r2SCAN meta-GGA run on hexagonal MnVB4 [P6/mmm] finished: largest atomic moment = 2.60 μB, magnetisation = 0.55 T, size of the spin polarisation at Fermi level = 45 %, lead of parallel spins over the best other order = 23 meV per magnetic atom
r2SCAN meta-GGA run on tetragonal TlCdLi [I4mm] finished: volume = 21.8 Å³ per atom
GGA-PBE run on tetragonal Sn3PdBa [I4mm] finished: magnetic moment = 0.00 μB per atom
r2SCAN+rVV10 run on triclinic H2Br3 [P-1] finished: density = 3.34 g/cm³, energy above competing phases = 17 meV/atom, cohesive energy = 2.02 eV/atom
r2SCAN+U run on Ni2Fe2O5 [C2/m] finished: density = 5.57 g/cm³, energy above competing phases = 57 meV/atom
GGA-PBE run on Cs4AuTlSn3 [Cc] finished: calculated band gap = 0.56 eV
GGA-PBE run on cubic PtSr2Li [Fm-3m] finished: calculated band gap = 0.00 eV
r2SCAN meta-GGA run on monoclinic Ba2Tl2O5 [Cc] finished: density = 7.67 g/cm³, cohesive energy = 4.26 eV/atom
r2SCAN meta-GGA run on Gd3Ag7In2 [I4/mmm] finished: volume = 21.2 Å³ per atom
r2SCAN meta-GGA run on orthorhombic RuUGe [Pnma], NSP calculation finished: density = 12.17 g/cm³, cohesive energy = 5.64 eV/atom, states at Fermi level = 1.498 per eV per atom
PET-OMat, harmonic (on a structure that the potential relaxed and DFT didn't) run on tetragonal MnCsCl4 [P4/mbm] finished: lowest optical phonon at Γ (negative if imaginary) by a learned potential = -39 cm⁻¹, highest phonon at Γ without the LO shift by a learned potential = 329 cm⁻¹, lowest phonon among the waves that double the cell (negative if imaginary) by a learned potential = -39 cm⁻¹, most imaginary phonon (negative, or 0 if there is none) by a learned potential = -39 cm⁻¹, top of the phonon spectrum by a learned potential = 373 cm⁻¹
r2SCAN meta-GGA run on hexagonal ScCsO2 [P63/mmc] finished: shear modulus = 54 GPa, Young's modulus = 138 GPa